| Formula | Space group | System | Theory | Remark | net spin magnetic moment per cell [Bohr magnetons] |
|---|---|---|---|---|---|
| Mg3Gd | Fm-3m, cubic | neutral Mg vacancy (V_Mg) (next to 4 Gd and 4 Mg), 32-atom cell | r²SCAN | not the ground state; doubtful | 60.63 |